Calculations on the Sc-Hf-Ir compound Sc2HfIr3 in #123 with r²SCAN yield a calculated band gap of 0.0 eV.

Calculations on an atomically thin sheet of NbCoTe2 (niobium cobalt telluride) in #64 (2 layers) with r2SCAN+D3(BJ) yield a work function of 4.6 eV.

Calculations on a neutral Y antisite on the La site (Y_La) (site 3 of 5) in La-Y-Sc compound La12Y3Sc in #123 (32-atom cell) with r²SCAN yield a mean outward shift of the defect site's first shell of neighbours of -0.002 Å and a largest shift of a host atom of 0.052 Å.

Calculations on the (110) facet of La3AuS6 (lanthanum gold sulfide) in #2 (14.2 Å film) with r²SCAN (remark: doubtful: the cells may differ in a second way, such as a distortion that only some of them made, so their differences needn't come from the stated change) yield a surface energy of 0.6 J/m².

With HISS, we obtain for a (11-20) slab of FrCrSe2 (francium chromium selenide) (about 8 Å thick (on the ordered crystal's own axes), with Cs for the outermost Fr) an ionization potential of 4.1 eV.

With r²SCAN, we obtain for CuSbSe(010) surface in #62 (4.1 Å film) a surface energy of 0.4 J/m².

Calculations on a sheet of TiSnPtS6 in R3 (4 layers) with LDA (remark: doubtful: the cells may differ in a second way, such as a distortion that only some of them made, so their differences needn't come from the stated change) yield an electron affinity of 6.0 eV.

With SOGGA, we obtain for the (100) surface of Rh2Pd in I4/mmm (6.7 Å film) a density of states within about 0.2 eV of the Fermi level of 2.125 states/eV per atom.